DFT results

We ran GGA-PBEsol on the band of the O-H stretch of weakly hydrogen-bonded OH bonded to Si (one mode per cell) at the reacting site before the step O-Ru(C5H5)* + H2O + H2O → O-Ru(OH)* + CpH + H2O (earlier: RuCp2 binds at O-H and loses Cp as CpH) on low-cristobalite SiO2(101) (single-silanol coverage: 4.9 nm⁻²) (supercell cross-section 1.6 nm²) and found that its d_avg of the bonds involved in the stretching mode is 0.986 angstrom.